First-principles data

- TiAuIn (P63/mmc): r2SCAN quadrupole coupling size (Au) 241 MHz, highest NQR line (Au) 121 MHz
- IrNi₃Sn₄Sr₂ (P4̄m2): r2SCAN quadrupole coupling size (Ir) 51.2 MHz, highest NQR line (Ir) 25.6 MHz
- TiAuSn (P63mc): r2SCAN quadrupole coupling size (Au) 79.4 MHz, highest NQR line (Au) 40.1 MHz
- Au₂Ga₃Sr₂ (C2/m): r2SCAN quadrupole coupling size (Au) 310 MHz, highest NQR line (Au) 179 MHz
- ZrIr3B4 (P63/m): r2SCAN quadrupole coupling size (Ir) 204 MHz, highest NQR line (Ir) 106 MHz
- Ir₂ScSi (Cmcm): r2SCAN quadrupole coupling size (Ir) 274 MHz, highest NQR line (Ir) 148 MHz
- AlIn₂Ir₂NiZr₃ (Amm2): r2SCAN quadrupole coupling size (Ir) 813 MHz, highest NQR line (Ir) 415 MHz
- AuCu₃Ge₄La₂ (P4̄m2): r2SCAN quadrupole coupling size (Au) 79.9 MHz, highest NQR line (Au) 40.0 MHz
- Hf₂IrSi₂ (Immm): r2SCAN quadrupole coupling size (Ir) 218 MHz, highest NQR line (Ir) 109 MHz, field gradient Vzz (Si) 2.50 ×10²¹ V/m², field gradient's asymmetry (Si) 0.46
- MgIrGa (P-6m2): r2SCAN quadrupole coupling size (Ir) 194 MHz, highest NQR line (Ir) 97.0 MHz
- C₂HgNa₂O₆ (R3̄): r2SCAN quadrupole coupling size (Hg) 66.5 MHz, highest NQR line (Hg) 33.3 MHz, field gradient Vzz (C) 3.38 ×10²¹ V/m²
- AuCuTi₄ (P4/mmm): r2SCAN quadrupole coupling size (Au) 227 MHz, highest NQR line (Au) 114 MHz